tetragonal antimony(III,V) oxide (SbO2) (P4_2/mnm), on the lattice of BiO2 by r2SCAN meta-GGA -> average nearest-neighbor distance 2.233 angstrom, avg. NN distance at the Sb site (6 neighbors) 2.239 angstrom
orthorhombic BaSrZr2O6 (Cmcm), +1.6% biaxial strain in the (001) plane, other dimensions held by r2SCAN meta-GGA -> average nearest-neighbor distance 2.246 angstrom, min. O–1NN distance 2.104 angstrom, maximum distance from O to its first-shell neighbors 2.136 angstrom
orthorhombic HfTiSi4 (F222), +2% uniaxial strain along [001], other dimensions held by DFT (PBE) -> average nearest-neighbor distance 2.631 angstrom, min. Si–1NN distance 2.613 angstrom, maximum distance from Si to its first-shell neighbors 3.331 angstrom
tetragonal PbSrGe2O6 (P4/mmm), on the lattice of BaSrGe2O6 by DFT (PBE) -> average nearest-neighbor distance 2.111 angstrom, avg. NN distance at the Pb site (12 neighbors) 2.787 angstrom
trigonal Hg2SSe (P3m1), on the lattice of Cd2SSe by DFT (PBE) -> average nearest-neighbor distance 2.594 angstrom, avg. NN distance at the Hg site (4 neighbors) 2.621 angstrom
tetragonal AuZn2 (I4/mmm), on the lattice of AuCu2 by DFT (PBEsol) -> average nearest-neighbor distance 2.559 angstrom, avg. NN distance at the Zn site (14 neighbors) 2.754 angstrom
monoclinic Ag3Cu3Sn2 (Pm), +3% uniaxial strain along [100], other dimensions held by DFT (PBE) -> average nearest-neighbor distance 2.750 angstrom, min. Ag–1NN distance 2.764 angstrom, maximum distance from Ag to its first-shell neighbors 3.390 angstrom
MgZnW2O8 (P2), +3% biaxial strain in the (001) plane, other dimensions held by DFT (PBE) -> average nearest-neighbor distance 1.899 angstrom, min. W–1NN distance 1.811 angstrom, maximum distance from W to its first-shell neighbors 2.199 angstrom
monoclinic Ni3Au3Sn2 (Pm), on the lattice of Ni3Cu3Sn2 by DFT (PBEsol) -> average nearest-neighbor distance 2.549 angstrom, avg. NN distance at the Au site (12 neighbors) 2.659 angstrom
NbWS4, freestanding sheet, +1% biaxial strain in its plane by DFT (PBE) -> average nearest-neighbor distance 2.438 angstrom, thickness d from the bottommost to the topmost atom 3.120 angstrom, min. Nb–1NN distance 2.467 angstrom, maximum distance from Nb to its first-shell neighbors 2.497 angstrom
tetragonal Zn3Sn5O8 (P4mm), on the lattice of Cd3Sn5O8 by PBE+D3(BJ) -> average nearest-neighbor distance 2.186 angstrom, avg. NN distance at the Zn site (4 neighbors) 2.050 angstrom
Mo2S3Se (P21/m), +2.4% biaxial strain in the (001) plane, other dimensions held by r2SCAN+D3(BJ) -> average nearest-neighbor distance 2.437 angstrom, min. Se–1NN distance 2.537 angstrom, maximum distance from Se to its first-shell neighbors 2.541 angstrom
TaWS2Se2 (P3m1), +1.5% uniaxial strain along [11-20], other dimensions held by PBE+D3(BJ) -> average nearest-neighbor distance 2.479 angstrom, min. S–1NN distance 2.425 angstrom, maximum distance from S to its first-shell neighbors 2.459 angstrom
trigonal Ga4SeS3 (P3m1), +1.6% biaxial strain in the (0001) plane, other dimensions held by PBE+D3(BJ) -> average nearest-neighbor distance 2.404 angstrom, min. Ga–1NN distance 2.383 angstrom, maximum distance from Ga to its first-shell neighbors 2.463 angstrom
tetragonal lanthanum orthoniobate (LaNbO4) (P-4m2), on the lattice of YNbO4 by DFT (PBEsol) -> average nearest-neighbor distance 2.129 angstrom, avg. NN distance at the La site (4 neighbors) 2.266 angstrom
orthorhombic InBAsP (Pmn2_1), -2.4% biaxial strain in the (001) plane, other dimensions held by DFT (PBEsol) -> average nearest-neighbor distance 2.100 angstrom, min. In–1NN distance 2.461 angstrom, maximum distance from In to its first-shell neighbors 2.579 angstrom
V2CGe MAX phase, on the lattice of Cr2CGe by r2SCAN meta-GGA -> average nearest-neighbor distance 2.139 angstrom, avg. NN distance at the V site (3 neighbors) 2.005 angstrom
tetragonal hafnium titanate (HfTiO4) (P4/nbm), -2.4% biaxial strain in the (001) plane, other dimensions held by DFT (PBEsol) -> average nearest-neighbor distance 1.901 angstrom, min. Ti–1NN distance 1.854 angstrom, maximum distance from Ti to its first-shell neighbors 1.854 angstrom
monoclinic TiPtNi2Si4 (Pm), on the lattice of HfPtNi2Si4 by DFT (PBEsol) -> average nearest-neighbor distance 2.354 angstrom, avg. NN distance at the Ti site (16 neighbors) 3.036 angstrom
Pb2SrZr3O9 (P4/mmm), on the lattice of Ba2SrZr3O9 by DFT (PBE) -> average nearest-neighbor distance 2.274 angstrom, avg. NN distance at the Pb site (12 neighbors) 2.989 angstrom
tetragonal Ba2TiTe4 (I4/mmm), on the lattice of Ba2ZrTe4 by DFT (PBEsol) -> average nearest-neighbor distance 2.963 angstrom, avg. NN distance at the Ti site (6 neighbors) 2.774 angstrom
tetragonal Zn2SSe (P-4m2), -1.5% uniaxial strain along [100], other dimensions held by DFT (PBEsol) -> average nearest-neighbor distance 2.347 angstrom, min. Zn–1NN distance 2.323 angstrom, maximum distance from Zn to its first-shell neighbors 2.415 angstrom
Mo4Se7S, sheet, +2% biaxial strain in its plane by DFT (PBEsol) -> average nearest-neighbor distance 2.486 angstrom, thickness d from the bottommost to the topmost atom 3.331 angstrom, min. Mo–1NN distance 2.404 angstrom, maximum distance from Mo to its first-shell neighbors 2.535 angstrom
rhombohedral GaAlP2 (R3m), +3.6% shear strain between [0001] and [1-100] by DFT (PBEsol) -> average nearest-neighbor distance 2.292 angstrom, min. Al–1NN distance 2.371 angstrom, maximum distance from Al to its first-shell neighbors 2.508 angstrom